r²SCAN gives La2GeSi2 [C2/m] an electron occupation of the 4p subshell per germanium atom of 2.7, an occupied Ge 4p band center relative to the Fermi level of -3.32 eV, an electron occupation of the 3p subshell per silicon atom of 2.8 and an occupied Si 3p band center relative to the Fermi level of -2.92 eV. r2SCAN+rVV10 predicts that La<sub>4</sub>GeAs<sub>2</sub> [I-42d] has a volume-specific absorption cross-section σ<sub>abs</sub>/V of a small sphere in H₂O (400–700 nm) of 14 μm²/μm³ and a volume-specific absorption cross-section σ<sub>abs</sub>/V of a small sphere in H₂O (700–1350 nm) of 6.9 μm²/μm³. HSE06 gives Ho<sub>2</sub>NiAs<sub>2</sub> [P6<sub>3</sub>/mmc] (remark: 4f levels left out) a calculated E<sub>g</sub> of 0.00 eV. r²SCAN predicts that FeNi<sub>5</sub>Pt<sub>2</sub> [Pbam] has a mean Bader atomic volume of iron of 9.8 Å^3, a mean Bader atomic volume of nickel of 10.5 Å^3 and a mean Bader atomic volume of platinum of 17.1 Å^3. r²SCAN gives MgZr<sub>5</sub>P<sub>6</sub> [C2/m] a partial DOS of Zr 4d states at E<sub>F</sub> per eV and Zr atom of 0.61 and a partial DOS of P 3p states at E<sub>F</sub> per eV and P atom of 0.12. r²SCAN gives V<sub>5</sub>W<sub>2</sub>Mo<sub>4</sub> [C2/m] (remark: metallic, and in good metals electrons carry most of the heat) a bulk-to-shear modulus ratio of 2.97, a P-wave velocity V<sub>P</sub> of 5.83 km/s, a shear-wave speed c<sub>s</sub> of 2.81 km/s, an average acoustic velocity of 3.16 km/s, a Debye temp. of 385 K and a minimum lattice thermal conductivity of 1.1 W/(m K). r²SCAN predicts that Pt7InP2 [I4/mmm] has a Re ε<sub>r</sub> at 633 nm wavelength of -0.87 and an ε″(633 nm) of 21. r2SCAN+rVV10 gives C12H36Cl2P4W [I-42m] a mean Bader atomic volume of tungsten of 16.4 Å^3, a mean Bader atomic volume of carbon of 12.2 Å^3, a mean Bader atomic volume of phosphorus of 11.2 Å^3, a mean Bader atomic volume of hydrogen of 6.6 Å^3 and a mean Bader atomic volume of chlorine of 33.1 Å^3. r²SCAN gives Sr2MnAlS5 [P1] an elastic stiffness C11 of 104 GPa, an elastic stiffness C12 of 26.7 GPa, an elastic stiffness C13 of 28.2 GPa, an elastic stiffness C22 of 77.9 GPa, an elastic stiffness C23 of 39.7 GPa and an elastic stiffness C33 of 67.5 GPa. r²SCAN gives V<sub>14</sub>WFe [Cmmm] an electric field gradient (EFG) V<sub>zz</sub> at tungsten nuclei of 11.4 ×10²¹ V/m², a η<sub>Q</sub>(W) of 0.22, an electric field gradient (EFG) V<sub>zz</sub> at iron nuclei of 0.57 ×10²¹ V/m² and a η<sub>Q</sub>(Fe) of 0.60. r2SCAN+rVV10 predicts that TlRuO3 [R-3] has an electron occupation of the 2p subshell per oxygen atom of 4.8 and an occupied O 2p band centre relative to the VBM of -4.16 eV. r²SCAN gives Ba<sub>2</sub>CaAg<sub>3</sub>Sn<sub>4</sub> [P-4m2] a volume-specific absorption cross-section σ<sub>abs</sub>/V of a small sphere in H₂O (400–700 nm) of 23 μm²/μm³ and a volume-specific absorption cross-section σ<sub>abs</sub>/V of a small sphere in H₂O (700–1350 nm) of 8.1 μm²/μm³.